DFT results

Formula	Space group	System	Theory	Work function φ [eV]
YNiGa	Pnma	(010) surface, 8.5 Å film	DFT-PBEsol	3.82
BaFeSi3	-	(100) thin film, film thickness ~8 Å, plane indexed on the ordered lattice	vdW-DF-cx	2.96